- amorphous In-Ga-O with In:Ga = 1:2, O atom (bonded to 3 Ga; 2.79 Å from the defect) at an O vacancy holding one H (charge -1; as H on metal; the missing O was bonded to 1 In and 3 Ga; nearest metals Ga at 1.7 Å, Ga at 1.9 Å, Ga at 2.2 Å, In at 2.5 Å and Ga at 3.4 Å): r2SCAN meta-GGA (remark: not checked against measurements; a learned potential made the glass; it may ionize in a larger cell; metals trap two of the electrons, and in HSE06 such forms are almost never as stable as charge +1; without the cell's charged background, about 0.2 eV higher per unit of positive charge; with the core hole its sign may differ) initial-state ΔBE(O 1s) vs. the O mean in the defect-free film -0.33 eV, initial-state O 1s core-level binding energy shift relative to the same atom in the defect-free structure 0.04 eV
- SiMe3(NMe2) adsorbed on Ge(100)-(2×1), with one SH and one H on each dimer, and every SH on the same side of the row, coverage 0.78 per nm², intact: HSE06-D3//r²SCAN+rVV10 (remark: not checked against measurements; at best metastable, as a reacted form is lower in r2SCAN+rVV10) binding energy to the surface (negative if bound) -0.60 eV